First-principles data

Mg2TeSe [P-4m2] by an independent-particle absorption spectrum (r2SCAN+rVV10, shifted to HSE06's gap) => computed energy of the absorption threshold above the fundamental gap 0.21 eV, birefringence at 589 nm 0.023, n(589 nm) 2.30
CrIn₃O₆ [Ia-3, No. 206], gap: own, wavelength: 589, thickness: 500 by r2SCAN+U => computed energy of the absorption threshold above the fundamental gap 1.00 eV, computed Kane energy at the minimum direct band gap 0.00 eV, n(589 nm) 2.23, birefringence at 589 nm 0.000
AlCdSSb [Pca2₁, No. 29], gap: G0W0, wavelength: 589, thickness: 30 by an independent-particle absorption spectrum (r2SCAN, shifted to G0W0's gap) => computed energy of the absorption threshold above the fundamental gap 0.08 eV, n(589 nm) 3.06, birefringence at 589 nm 0.303
ordered Mg₀.₇₅Cd₀.₂₅Se [P-43m, No. 215], gap: HSE06, wavelength: 589, thickness: 500 by an independent-particle absorption spectrum (r2SCAN+rVV10, shifted to HSE06's gap) => computed energy of the absorption threshold above the fundamental gap 0.02 eV, n(589 nm) 2.28, birefringence at 589 nm 0.000
Ba₂O₅Sc₂ [Ima2, No. 46] by an independent-particle absorption spectrum (r2SCAN, shifted to HSE06's gap) => computed energy of the absorption threshold above the fundamental gap 0.48 eV, birefringence at 589 nm 0.023, n(589 nm) 1.98
ordered CdTe₀.₈₇₅S₀.₁₂₅ [P-42m, No. 111] by an independent-particle absorption spectrum (r2SCAN, shifted to HSE06's gap) => computed energy of the absorption threshold above the fundamental gap 0.03 eV
calcite-type BFeO₃, gap: own, wavelength: 1150, thickness: 200 by r2SCAN+U => computed energy of the absorption threshold above the fundamental gap 0.08 eV, computed Kane energy at the minimum direct band gap 0.06 eV, n(1150 nm) 2.20, birefringence at 1150 nm 0.077; vs measured: refractive index = 2.1 (calcite type, single crystal, at 525 nm)
alpha-MnMoO4-type CrVO4 [C2/m], gap: own, wavelength: 400, thickness: 500 by r2SCAN+U => computed energy of the absorption threshold above the fundamental gap 0.06 eV, computed Kane energy at the minimum direct band gap 0.03 eV, n(400 nm) 2.97, birefringence at 400 nm 0.278
AgAsIn₂Te₂ [Cc, No. 9] by an independent-particle absorption spectrum (r2SCAN, shifted to HSE06's gap) => computed energy of the absorption threshold above the fundamental gap 0.11 eV, birefringence at 589 nm 0.250, n(589 nm) 3.72
beta′-As₂Te₃ by an independent-particle absorption spectrum (r2SCAN+D4, shifted to HSE06's gap) => computed energy of the absorption threshold above the fundamental gap 0.12 eV, birefringence at 589 nm 1.681, n(589 nm) 5.84; vs measured: As2Te3 (phase not stated): refractive index = 3.8 (film, wavelength 1-8 um)
AgGaSe₄Zn₂ [I-42m, No. 121], gap: HSE06, wavelength: 589, thickness: 500 by an independent-particle absorption spectrum (r2SCAN, shifted to HSE06's gap) => computed energy of the absorption threshold above the fundamental gap 0.07 eV, n(589 nm) 2.86, birefringence at 589 nm 0.024
ClSbSr₂ [I4₁/amd, No. 141] by an independent-particle absorption spectrum (r2SCAN, shifted to G0W0's gap) => computed energy of the absorption threshold above the fundamental gap 0.02 eV, birefringence at 589 nm 0.403, n(589 nm) 2.69
Ba₃O₉Ru₂ [C2/c, No. 15], gap: HSE06, wavelength: 589, thickness: 30 by an independent-particle absorption spectrum (r2SCAN+U, shifted to HSE06's gap) => computed energy of the absorption threshold above the fundamental gap 0.05 eV, n(589 nm) 2.29, birefringence at 589 nm 0.190
Si3As4 [P-43m], gap: own, wavelength: 589, thickness: 500 by r2SCAN => computed energy of the absorption threshold above the fundamental gap 0.26 eV, computed Kane energy at the minimum direct band gap 0.02 eV, n(589 nm) 4.14, birefringence at 589 nm 0.000
SeTe [P1, No. 1] by an independent-particle absorption spectrum (r2SCAN, shifted to HSE06's gap) => computed energy of the absorption threshold above the fundamental gap 0.08 eV, birefringence at 589 nm 0.975, n(589 nm) 5.98; vs measured: SeTe (phase not stated): refractive index = 2.8 (film, at 550 nm)
In₂O₇Ti₂ [C2/m, No. 12], gap: HSE06, wavelength: 589, thickness: 500 by an independent-particle absorption spectrum (r2SCAN, shifted to HSE06's gap) => computed energy of the absorption threshold above the fundamental gap 0.09 eV, n(589 nm) 2.02, birefringence at 589 nm 0.066
Ca(N3)2 [Fddd] by an independent-particle absorption spectrum (r2SCAN, shifted to HSE06's gap) => computed energy of the absorption threshold above the fundamental gap 0.54 eV, birefringence at 589 nm 0.738, n(589 nm) 1.98
Na₂O₃Te [P2₁/c, No. 14], gap: HSE06, wavelength: 589, thickness: 500 by an independent-particle absorption spectrum (r2SCAN, shifted to HSE06's gap) => computed energy of the absorption threshold above the fundamental gap 0.07 eV, n(589 nm) 1.91, birefringence at 589 nm 0.151
In2TeSe4 [I4/m] by an independent-particle absorption spectrum (r2SCAN, shifted to HSE06's gap) => computed energy of the absorption threshold above the fundamental gap 0.16 eV, birefringence at 589 nm 1.074, n(589 nm) 3.71
NaNd5Se8 [I-4] by an independent-particle absorption spectrum (r2SCAN, shifted to HSE06's gap) (remark: 4f levels left out) => computed energy of the absorption threshold above the fundamental gap 0.24 eV, birefringence at 589 nm 0.020, n(589 nm) 3.14
AlCuTe₂ [I-42d, No. 122], gap: HSE06, wavelength: 1550, thickness: 500 by an independent-particle absorption spectrum (r2SCAN, shifted to HSE06's gap) => computed energy of the absorption threshold above the fundamental gap 0.10 eV, n(1550 nm) 2.86, birefringence at 1550 nm 0.012; vs measured: refractive index = 3.3 (chalcopyrite)
BeCd₄S₅ [I-4, No. 82], gap: HSE06, wavelength: 589, thickness: 30 by an independent-particle absorption spectrum (r2SCAN, shifted to HSE06's gap) => computed energy of the absorption threshold above the fundamental gap 0.03 eV, n(589 nm) 2.43, birefringence at 589 nm 0.009
AlCdCuTe₃ [Cc, No. 9] by an independent-particle absorption spectrum (r2SCAN, shifted to HSE06's gap) => computed energy of the absorption threshold above the fundamental gap 0.13 eV, birefringence at 589 nm 0.128, n(589 nm) 3.19
O₆Sc₃V [Ia-3, No. 206], gap: own, wavelength: 589, thickness: 50 by r2SCAN+U => computed energy of the absorption threshold above the fundamental gap 0.06 eV, computed Kane energy at the minimum direct band gap 0.00 eV, n(589 nm) 2.20, birefringence at 589 nm 0.000
MnZrO3 [R3c] by an independent-particle absorption spectrum (r2SCAN, shifted to HSE06's gap) => computed energy of the absorption threshold above the fundamental gap 0.02 eV, birefringence at 589 nm 0.053, n(589 nm) 2.10
Cs2Ti5O11 [C2/m], gap: own, wavelength: 589, thickness: 500 by r2SCAN => computed energy of the absorption threshold above the fundamental gap 0.11 eV, computed Kane energy at the minimum direct band gap 0.07 eV, n(589 nm) 2.08, birefringence at 589 nm 0.112
CuLaOTe [P4/nmm, No. 129] by an independent-particle absorption spectrum (r2SCAN, shifted to HSE06's gap) => computed energy of the absorption threshold above the fundamental gap 0.20 eV, birefringence at 589 nm 0.137, n(589 nm) 3.00
Ag2CuTaTe4 [P-42m] by an independent-particle absorption spectrum (r2SCAN+rVV10, shifted to HSE06's gap) => computed energy of the absorption threshold above the fundamental gap 0.62 eV, birefringence at 589 nm 0.264, n(589 nm) 3.38
Bi6TiO8(PO4)2 [C2] by an independent-particle absorption spectrum (r2SCAN, shifted to HSE06's gap) => computed energy of the absorption threshold above the fundamental gap 0.35 eV, birefringence at 589 nm 0.063, n(589 nm) 2.18
wurtz-stannite Cu₂S₄SiZn by an independent-particle absorption spectrum (r2SCAN+rVV10, shifted to HSE06's gap) => computed energy of the absorption threshold above the fundamental gap 0.28 eV, birefringence at 589 nm 0.092, n(589 nm) 2.64
ordered Mg₀.₇₅Hg₀.₂₅Se [P-43m, No. 215], gap: HSE06, wavelength: 589, thickness: 500 by an independent-particle absorption spectrum (r2SCAN+rVV10, shifted to HSE06's gap) => computed energy of the absorption threshold above the fundamental gap 0.02 eV, n(589 nm) 2.51, birefringence at 589 nm 0.000
ordered ZnSe₀.₂S₀.₈ [I-4m2, No. 119] by an independent-particle absorption spectrum (r2SCAN, shifted to HSE06's gap) => computed energy of the absorption threshold above the fundamental gap 0.05 eV, birefringence at 589 nm 0.001, n(589 nm) 2.42